Calculated properties

Formula & Symmetry & System & Theory & Remark & Result \\
\hline
Cs2NaVO4 & P2_1/m & (010) face, 12.3 Å film & r2SCAN+D3(BJ) & doubtful: it includes the strain energy of another functional's geometry & surface energy 0.46 J/m2 \\
Nb3ON2 & P4/mmm & - & SOGGA & - & calculated band gap 0.00 eV \\